- Ti_Si at the coincidence interface of tetragonal WSi$_{2}$(110) with 3C-SiC(111) terminated by Si, solute on the most compressed Si site, one per 0.71 nm², 4:9 cell match, 0.2° rotation, SiC strain -1.7% and -2.5%: r²SCAN (remark: not checked against measurements; an idealized interface, with no sites tried inside the SiC) solute segregation energy, referenced to a substitutional site in bulk WSi$_{2}$ (negative values favour segregation) 0.16 eV
- monoclinic ZrO$_{2}$, complex of a C dopant on an O site and an Y dopant on a Zr site, charge 0, spin 1/2, on the O site with 3 Zr at a mean 2.09 Å, about C1 symmetry, nucleus: Zr with 6 O at 2.09 to 2.31 Å and 1 C at 2.25 Å, 2.25 Å from the atom with the most spin: HSE06 C$_{Q}$(⁹¹Zr) -28.8 MHz, EFG asymmetry (V$_{xx}$ − V$_{yy}$)/V$_{zz}$ 0.27, net spin within the atom's Voronoi cell 0.016 electrons, site-projected net spin of s character (PAW sphere) -0.001 electrons, d-projected spin magnetization within the atom's PAW sphere 0.007 electrons, f-projected spin magnetization within the atom's PAW sphere 0.001 electrons
- amorphous indium zinc oxide with an atomic In:Zn ratio of 2:1, In atom (bonded to 5 O; 3.69 Å from the defect) at an O vacancy holding two H (charge 0; as two H on metals; the missing O was bonded to 4 In; nearest metals In at 1.9 Å, In at 2.1 Å, In at 2.4 Å, In at 2.6 Å and In at 3.4 Å): r²SCAN (remark: not checked against measurements; a learned potential made the glass; with the core hole its sign may differ) In 1s BE shift (initial state only) vs. mean In BE of the defect-free film -0.12 eV, In 1s binding energy shift in the initial-state approximation, relative to the same atom without the defect 0.05 eV
- pristine (110) facet of rutile-type TiO$_{2}$, surface Ti atom (bonded to 5 O, and to O of the adsorbate; 1.3 Å below the adsorbate-free surface's top heavy atom; one of 2 alike) beside reacted acetic acid (split into C2H3O2 (on Ti) and H (on O)), 0.87 nm⁻² coverage: PBEsol ΔSCF on r2SCAN+rVV10 geometries (remark: other products may be lower; less sure, as electrons probably drifted into a level that the hole pulls down; less sure for a transition metal in a compound) Ti 2p3/2 chemical shift referenced to the substrate's own Ti 2p3/2 line 0.18 eV
- cubic AlFe(100) [Pm$\bar{3}$m, no. 221], cut across a 1.42 Å interplanar spacing, 17.0 Å slab with Fe and Al terminations on opposite faces, 5.68 × 5.68 Å reconstructed supercell, Fe-terminated surface, Al lying 1.41 Å under the outermost atom: r²SCAN (remark: a lower, probably false magnetic state was set aside) net Bader charge 1.83 e, minimum Al-Fe distance 2.448 angstrom
- amorphous indium zinc oxide with an atomic In:Zn ratio of 1:5, Zn atom (bonded to 4 O; to 3 O without the defect; 2.53 Å from the defect) at interstitial H (charge -1; as a hydroxyl; nearest metals Zn at 2.3 Å, Zn at 2.5 Å, Zn at 2.5 Å, Zn at 2.5 Å and In at 2.8 Å): HSE06 on r2SCAN geometries (remark: such values missed their lab check; a learned potential made the glass; it may ionize in a larger cell; metals trap two of the electrons, and in HSE06 such forms are almost never as stable as charge +1; includes a lasting rearrangement of the glass; the sign means little, as η is near 1) C_Q(⁶⁷Zn) -25.4 MHz
- diamond(100)-(2×1):H, one H per dimer carbon atom, etch step (*C)2(*CH)CH + H2O(g) → (*C)2CH(OH) + *CH2 (H2O breaking the C-C dimer bond), simulation box with 1.01 nm² in-plane area: transition-state theory on HSE06-D3(BJ)//r2SCAN+rVV10 (remark: r2SCAN+rVV10 missed its lab check on barriers; the saddle may be that of another motion) log base 10 of the number of barrier crossings per second per open site from the gas at 25 °C and 1 Torr -57.7, log base 10 of the number of barrier crossings per second per open site from the gas at 250 °C and 1 Torr -31.2, log base 10 of the number of barrier crossings per second per open site from the gas at 600 °C and 1 Torr -16.9, log10(k/s⁻¹) for barrier crossing from the adsorbed state at 25 °C -51.4
- hexagonal Os [P6$_{3}$/mmc, no. 194], F in an interstitial position, lowest-energy site, F coordinated by 4 Os, F from HF with H$_{2}$ released: RPBE on rescaled r2SCAN geometries (remark: not checked against measurements) solution energy E$_{sol}$ excluding zero-point energy 8.10 eV, E$_{sol}$ incl. r2SCAN ZPE 8.09 eV
- hydroxylated α-cristobalite SiO$_{2}$(101) with 4.9 single silanols per nm², reaction O-Mn(C5H5)* + H2O + H2O → O-Mn(OH)* + CpH + H2O (co-reactant's ligand exchange; following O-H* + MnCp2 → O-Mn(C5H5)* + CpH; the grafted Mn is bonded to one O and one OH of the surface), slab model with a 1.63 nm² lateral cell: ωB97M-V//r2SCAN+rVV10 (remark: not checked against measurements; a second program differs on some of this step's energies; the reference surface isn't in its lowest form; the reference surface relaxed to a lower form) E(separated products) − E(separated reactants) 0.20 eV, reaction energy ΔE, separated reactants → adsorbed products (before desorption) -0.95 eV, desorption energy E$_{des}$ of both volatile products 1.15 eV
- non-crystalline In–Ga–Zn oxide with [In]:[Ga]:[Zn] = 2:3:1, Ga atom (bonded to 4 O; to 5 O without the defect; 3.00 Å from the defect) at interstitial H (charge -1; as H on metal; nearest metals Ga at 1.7 Å, In at 1.9 Å, Ga at 2.8 Å, Ga at 3.0 Å and Ga at 3.0 Å): HSE06 on r2SCAN geometries (remark: such values missed their lab check; a learned potential made the glass; usually not the lowest form at this charge) ⁷¹Ga quadrupolar coupling constant C_Q 32.3 MHz
- Al2O3 on Si(001), O atom (bonded to 3 Al at 1.87 to 1.90 Å; 5.0 Å from the defect's centre; 4.5 Å into the amorphous Al2O3 from the other interface) at an O vacancy (charge +2; 6.7 Å into the amorphous Al2O3 from the interface) in a stack: PBEsol ΔSCF on HSE06 geometries (remark: atoms' shifts narrowly missed their lab check; one small model of the interface; includes a wider rearrangement of the stack; atoms move off their sites; a final state kept from drawing electrons into an empty level) O 1s BE shift (reference: mean peak position inside the amorphous Al$_{2}$O$_{3}$, defect absent) 0.72 eV, O 1s initial-state shift with respect to the average binding energy in the interior of the amorphous Al$_{2}$O$_{3}$ without the defect 1.00 eV, O 1s final-state shift, referenced to the mean peak position in the interior of the pristine amorphous Al$_{2}$O$_{3}$ -0.28 eV
- amorphous gallium zinc oxide with an atomic Ga:Zn ratio of 1:5, O atom (bonded to 4 Zn at 1.89 to 2.04 Å), defect-free, melt-quenched sample 4: r²SCAN (remark: such values missed their lab check; a learned potential made the glass) ¹⁷O C_Q 1.99 MHz, electric-field-gradient (EFG) asymmetry η 0.43
- amorphous gallium zinc oxide with an atomic Ga:Zn ratio of 5:1, Ga atom (bonded to 4 O; 2.79 Å from the defect) at interstitial H (charge -1; as H on metal; nearest metals Ga at 1.6 Å, Ga at 2.3 Å, Ga at 2.8 Å, Ga at 2.9 Å and Zn at 3.0 Å): HSE06 on r2SCAN geometries (remark: such values missed their lab check; a learned potential made the glass; usually not the lowest form at this charge) ⁷¹Ga quadrupolar coupling constant C_Q 12.8 MHz
- thermally activated (plasma-free) ALD of CoSi$_{2}$ on CoSi$_{2}$(111) with Si termination, half-cycles in the order CoH(PF$_{3}$)$_{4}$, SiH$_{2}$Cl$_{2}$, doses: 10 Pa for 2 s then 100 Pa for 10 s, with 5 s purges: a mean-field microkinetic model on optB88-vdW//rev-vdW-DF2 (worse than guessing on published processes) (remark: this model missed its lab check; growth from the precursor alone may be false; some by-products' volatility is assumed; no growth of CoSi2; that may be false, as this functional puts deposition too far uphill) net growth per cycle of cobalt at a deposition temperature of 100 °C 0.00 atoms/nm², net growth per cycle of silicon at a deposition temperature of 100 °C 0.00 atoms/nm², net growth per cycle of cobalt at a deposition temperature of 200 °C 0.00 atoms/nm², net growth per cycle of silicon at a deposition temperature of 200 °C 0.00 atoms/nm²
- 2H-AlN, complex of a Hf dopant on an Al site and an Al vacancy, charge 0, spin 1, about Cs symmetry, nucleus: Hf with 5 N at 1.95 to 2.60 Å, part of the defect, 4.3 Å from the atom with the most spin: PBEsol on HSE06 geometries (remark: the isotropic part lacks core polarization) A$_{iso}$(¹⁷⁷Hf) -1.63 MHz, dipolar ¹⁷⁷Hf hyperfine coupling constant T (A∥ = a$_{iso}$ + 2T) 0.73 MHz
- clean Ti(0001), surface Ti atom (bonded to H and 9 Ti; level with the adsorbate-free surface's top heavy atom; one of 2 alike) beside the adsorbed product of the step NH3 → NH2* + H* (NH3 dissociates at a bond to H), 0.84 nm⁻² coverage: PBEsol ΔSCF on r2SCAN+rVV10 geometries (remark: its lab check passed, but had no case like this; the product may have lower forms) E$_{B}$(Ti 2p3/2) (E$_{F}$ = 0, calibrated to one experimental line) 453.73 eV, Ti 2p3/2 chemical shift referenced to the substrate's own Ti 2p3/2 line 0.00 eV